At the ωB97M(2)//PBE0-D3(BJ) level, the gas-phase reaction TiCp(OMe)3 → Ti(OMe)3 + Cp (remark: not checked against measurements) shows a bond dissociation enthalpy at 298 K of 310.7 kJ/mol.
At the a mean-field microkinetic model on rev-vdW-DF2 (worse than guessing on published processes) level, thermal ALD of IrAl with alternating doses of Ir(acac)3 (first) and Al(CH3)3 (second) on the (110) face of IrAl terminated by both aluminum and iridium (doses: 10 Pa for 2 s then 100 Pa for 10 s, with 5 s purges, acac: acetylacetonate) (remark: this model missed its lab check; the model has no sink for the precursor's carbon, so any that stays limits growth; no growth of IrAl, with solid C favoured; that may be false, as this functional puts deposition too far uphill) shows a net Al growth per cycle (100 °C) of 0.00 atoms/nm², a net Ir growth per cycle (100 °C) of 0.00 atoms/nm², a net Al growth per cycle (200 °C) of 0.00 atoms/nm² and a net Ir growth per cycle (200 °C) of 0.00 atoms/nm².
According to r²SCAN-D4//ωB97X-D3(BJ), gaseous Fe(C4H6)⁻ (quartet, anion of: (butadiene)iron) (remark: a ground state's spin is unsure) has an electronic energy of the sextet relative to the quartet of 0.17 eV.
According to transition-state theory on rev-vdW-DF2//r²SCAN+rVV10, the reaction Ru(EtCp)2 → C14H17Ru* + H* (by C-H scission; Ru(EtCp)2 = bis(ethylcyclopentadienyl)ruthenium) at a full inhibitor layer of diethyl sulfide (bound by Et2S → C2H5S* + C2H5*; 2.5 per nm²) on bare Ru(0001) (1.57 nm² cell, gas at 10 Pa) (remark: not checked against measurements; an unconfirmed saddle; assumes that the H is carried off; the inhibitors move aside, over an unknown barrier; with estimated vibrations) has a log10 of the net rate per site in s⁻¹, ignoring competing reactions (150 °C) of -8.9, a log10 of the net rate per site in s⁻¹, ignoring competing reactions (250 °C) of -7.5 and a log10 of the net rate per site in s⁻¹, ignoring competing reactions (350 °C) of -6.5.
At the r²SCAN ΔSCF on r²SCAN+rVV10 geometries level, a B atom (bonded to 4 H and B, and to Ti of the surface) of intact adsorbed B2H6 on clean C54 TiSi2(001) surface (at a coverage of 0.64/nm²) (remark: its lab check passed, but had no case like this; the thin slab distorts; the surface is metastable, as it has a lower form; at best metastable, as a reacted form is lower) shows a core-level B 1s binding energy (from the Fermi level, calibrated to one measured line) of 189.90 eV.
At the B3LYP-D4/C-PCM level, the intermediate in the aqueous cleavage of the Si-N bond of Si(OH)3-NHSiH3 (a cluster model of silicon nitride) by H2SO4 (3 further explicit waters, etchant at 1 mol/L, its parts already together, associative path; at this point: adduct) shows a Si-N distance (bond to the leaving group) of 1.962 Å.
At the r²SCAN+rVV10 level, 1-octanethiol adsorbed on clean (110) facet of Mo (simulation cell cross-section 1.54 nm²) shows a change in the cell's dipole moment on adsorption (positive if its positive end points outward) of 0.83 e Å, a change in work function on adsorption of -0.99 eV, a zero-point correction to the adsorption energy of -0.04 eV and a harmonic entropy of adsorption (250 °C, 1 bar) of -224 J/(mol K).
At the ωB97X-D3(BJ) level, the transition state of the gas-phase protolysis WH2Cp2 + N2H4 → WH(NH2NH)Cp2 + H2 (reaction path with 2S+1 = 1) shows a H-H distance (forming bond) of 1.44 Å and a H-H Mayer bond order (forming bond) of 0.32.